compound  space group  functional  volume [Å³ per atom]
Mg2TaN3  C2/m  DFT-PBEsol  10